BiCuP2Se6 in R-3 by r2SCAN+rVV10 => formation energy -0.2 eV/atom
Cr2O3 in R-3 by r2SCAN+U => ρ 5.01 g/cm^3, formation energy with respect to competing phases 125 meV/atom [measured: Cr2O3 (R-3c): density = 5.21 g/cm³ (specific gravity)]
GdRuSiH in P4/nmm by DFT-r2SCAN => maximum on-site magnetic moment 6.92 μ_B, saturation magnetization 1.36 T, modulus of the electron spin polarization P(E$_{F}$) 4 %, energy gain of the FM state over the most stable alternative spin configuration 4 meV per magnetic atom
YbLu2O4 in Fd-3m by DFT-r2SCAN => formation energy -3.6 eV/atom